Calculated properties

Pb on BeTe(001) was studied in r2SCAN with HSE06 band edges (remark: this method failed a lab check: a barrier's change between two contacts on one III–V crystal; this method failed a lab check: a barrier's change between two nitrides or other such compounds on Si or Ge), where its electron barrier equals 1.87 eV and its hole barrier equals 0.540 eV. a film of cubic Cu(100) on cubic RbF(100) was studied in r2SCAN+rVV10 with HSE06 band edges (remark: this method failed a lab check: a barrier's change between two metals on one substrate), where its electron barrier equals 2.53 eV and its hole barrier equals 5.21 eV.